Computed values

compound & functional & remark & result \\
\hline
amorphous Zn37In32Sn31 oxide & r2SCAN+rVV10 & a learned potential made the glass & gravimetric density 6.470 g/cm3; Young's modulus 108 GPa; average coordination number of the cations 5.28; average bond length 2.080 Å; formation energy per atom (E$_{form}$) -1.71 eV per atom \\
GeAsTeSe glass (atomic ratio Ge:As:Te:Se = 24:30:26:20) & r2SCAN+rVV10 & a learned potential made the glass & gravimetric density 4.919 g/cm3; Young's modulus 22.6 GPa; mean coordination number ⟨r⟩ 2.80; average bond length 2.522 Å; formation energy per atom (E$_{form}$) 0.00369 eV per atom \\